r²SCAN run on (100) Rh5Ge3 surface [Pbam], 5.4 Å film finished: electron work function = 4.55 eV